Calculated properties

Ti incorporated on the Sb sublattice in tetradymite-type Sb2SeTe2 (substituted fraction x = 1/14) was studied in rVV10 (remark: doubtful: the moment doesn't fit the electron count, so bands are partly filled on this k-mesh), where its M_tot per cell equals 0.750 μ_B and its max. atomic spin moment ms equals 0.608 μ_B. Within rMS-RPBEl, a neutral Au vacancy in AuC2K (P4/mmm, no. 123) (periodic cell with 32 atoms) (remark: doubtful: the moment doesn't fit the electron count, so bands are partly filled on this k-mesh) is found to have a M_tot per cell of 0.653 μ_B and a max. atomic spin moment ms of 0.118 μ_B. A neutral Ge vacancy (site 1 of 2) in C4Ge3Si (P-6m2, no. 187) (periodic cell with 32 atoms) was studied in DFT (LDA) (remark: doubtful: the moment doesn't fit the electron count, so bands are partly filled on this k-mesh), where its M_tot per cell equals 1.798 μ_B and its max. atomic spin moment ms equals 0.160 μ_B. Within N12, Bi incorporated on the Ge sublattice in Ge3N8Si3 (R3, no. 146) (substituted fraction x = 1/6) is found to have a M_tot per cell of 1 μ_B and a max. atomic spin moment ms of 0.237 μ_B. Neutral antisite Co on the Li sublattice in CoLiO4P (C2/c, no. 15) (periodic cell with 42 atoms) was studied in DFT-r2SCAN, where its M_tot per cell equals 20 μ_B and its max. atomic spin moment ms equals 2.614 μ_B. Within rSCAN, Fe incorporated on the Mg sublattice in Al2MgO4 (I41/amd, no. 141) (substituted fraction x = 1/4) is found to have a M_tot per cell of 4 μ_B and a max. atomic spin moment ms of 3.568 μ_B. The neutral K self-interstitial in Br4Cs2InK (P2/m, no. 10) (periodic cell with 32 atoms) was studied in DFT-r2SCAN, where its M_tot per cell equals 1 μ_B and its max. atomic spin moment ms equals 0.128 μ_B. Within DFT-PBEsol, P incorporated on the S sublattice (site 3 of 3) in Ba2HgS3 (Pnma, no. 62) (4.17% P doping) is found to have a M_tot per cell of 1 μ_B and a max. atomic spin moment ms of 0.389 μ_B. Re incorporated on the Mn sublattice in I4Mn (P-1, no. 2) (substituted fraction x = 1/6) was studied in rVV10 (remark: doubtful: the moment doesn't fit the electron count, so bands are partly filled on this k-mesh), where its M_tot per cell equals 18.2 μ_B and its max. atomic spin moment ms equals 3.298 μ_B. Within PBEsol+D3(BJ), neutral Cu in an interstitial position in CsKMg2Sb2 (P4mm, no. 99) (periodic cell with 24 atoms) (remark: doubtful: the moment doesn't fit the electron count, so bands are partly filled on this k-mesh) is found to have a M_tot per cell of 0.714 μ_B and a max. atomic spin moment ms of 0.252 μ_B. Within DFT-PBEsol, vanadium incorporated on the Ga sublattice in GaInO3 II (substituted fraction x = 1/6) (remark: doubtful: the moment doesn't fit the electron count, so bands are partly filled on this k-mesh) is found to have a M_tot per cell of 1.873 μ_B and a max. atomic spin moment ms of 1.306 μ_B. A neutral Bi vacancy in BiN9 (P-1) (40-atom cell) was studied in DFT-r2SCAN, where its M_tot per cell equals 3 μ_B and its max. atomic spin moment ms equals 0.226 μ_B. F incorporated on the B sublattice in B2Mn (P6/mmm, no. 191) (substituted fraction x = 1/16) was studied in DFT-HSE06, where its M_tot per cell equals 1.249 μ_B and its max. atomic spin moment ms equals 3.466 μ_B. A neutral Pu vacancy in PuCl3 (P63/m) (24-atom cell) was studied in PBEsol+SOC, where its M_tot per cell equals 20.33 μ_B, its max. atomic spin moment ms equals 4.200 μ_B and its largest orbital moment magnitude on any atom equals 3.556 μ_B. Within DFT (LDA), a neutral S vacancy (next to 6 Sr) in RaS3Sr2 (P-3m1, no. 164) (periodic cell with 24 atoms) (remark: doubtful) is found to have a M_tot per cell of 0.333 μ_B and a max. atomic spin moment ms of 0.009 μ_B. Hf incorporated on the Al sublattice (site 2 of 2) in Al2CaO4 (P21/m, no. 11) (substituted fraction x = 1/8) was studied in DFT-PBEsol, where its M_tot per cell equals 1 μ_B and its max. atomic spin moment ms equals 0.106 μ_B. Within DFT-HSE06, a neutral Fr vacancy in F3FrPb (R3c, no. 161) (periodic cell with 30 atoms) (remark: doubtful) is found to have a M_tot per cell of 0.500 μ_B and a max. atomic spin moment ms of 0.086 μ_B. Within DFT-PBEsol, In substituting for Ni in Ca2NiN2 (I4/mmm) (1 in 6) (remark: doubtful: it relaxed to a cell whose proportions differ from the given one's by over 8%) is found to have a M_tot per cell of 1.091 μ_B and a max. atomic spin moment ms of 0.934 μ_B. Within DFT-PBEsol, Bi incorporated on the Se sublattice in Ag2CdSe4Sn (I-42m, no. 121) (substituted fraction x = 1/20) (remark: doubtful: the moment doesn't fit the electron count, so bands are partly filled on this k-mesh) is found to have a M_tot per cell of 0.750 μ_B and a max. atomic spin moment ms of 0.183 μ_B. F substituting for O in Na2LaO6I (R-3) (1 in 18) was studied in DFT-r2SCAN, where its M_tot per cell equals 1 μ_B and its max. atomic spin moment ms equals 0.166 μ_B. Within DFT-PBEsol, In incorporated on the Cd sublattice (site 5 of 5) in Cd5Se5TeZn (Pmm2, no. 25) (substituted fraction x = 1/10) (remark: doubtful) is found to have a M_tot per cell of 0.228 μ_B and a max. atomic spin moment ms of 0.045 μ_B. Within LAK, Na incorporated on the Sn sublattice in S2Sn (I41/amd, no. 141) (substituted fraction x = 1/8) (remark: doubtful) is found to have a M_tot per cell of 1 μ_B and a max. atomic spin moment ms of 0.175 μ_B. Within DFT-PBEsol, a neutral La vacancy in LiLa2SbO6 (P21/c) (40-atom cell) is found to have a M_tot per cell of 3 μ_B and a max. atomic spin moment ms of 0.387 μ_B. P substituting for O (1-fold site) in RbInW2O8 (P-3m1) (12.5% P) was studied in DFT-r2SCAN, where its M_tot per cell equals 1 μ_B and its max. atomic spin moment ms equals 0.446 μ_B. Y incorporated on the Mg sublattice in MgO2V (C2/m, no. 12) (substituted fraction x = 1/8) was studied in B3PW91 (remark: doubtful), where its M_tot per cell equals 0.250 μ_B and its max. atomic spin moment ms equals 2.563 μ_B. Neutral Li in an interstitial position in O6SnV2 (P-31m, no. 162) (periodic cell with 27 atoms) was studied in HSE12s, where its M_tot per cell equals 7 μ_B and its max. atomic spin moment ms equals 0.990 μ_B. Ag incorporated on the Sn sublattice in cubic BaO3Sn (substituted fraction x = 1/7) was studied in optB88-vdW (remark: doubtful), where its M_tot per cell equals 0.006 μ_B and its max. atomic spin moment ms equals 0.002 μ_B. Within DFT-PBEsol, a neutral Ca interstitial in Ba2Ca2PBiO (I4mm) (35-atom cell) (remark: doubtful: the moment doesn't fit the electron count, so bands are partly filled on this k-mesh) is found to have a M_tot per cell of 1.276 μ_B and a max. atomic spin moment ms of 0.074 μ_B. N incorporated on the O sublattice (site 1 of 3) in FInO4W (C2/m, no. 12) (substituted fraction x = 1/16) was studied in optB88-vdW, where its M_tot per cell equals 1 μ_B and its max. atomic spin moment ms equals 0.506 μ_B. Re substituting for Zn in InGaZnO4 (R3m) (1 in 4) was studied in TASK (remark: doubtful), where its M_tot per cell equals 0.105 μ_B and its max. atomic spin moment ms equals 0.011 μ_B. Within PBEsol+U, Co incorporated on the Fe sublattice in CaFeGaO4 (Cmcm, no. 63) (substituted fraction x = 1/6) is found to have a M_tot per cell of 1 μ_B and a max. atomic spin moment ms of 4.131 μ_B. Within HISS, Hg incorporated on the Al sublattice in AgAlS4Zn2 (I-42m, no. 121) (substituted fraction x = 1/4) (remark: doubtful) is found to have a M_tot per cell of 1 μ_B.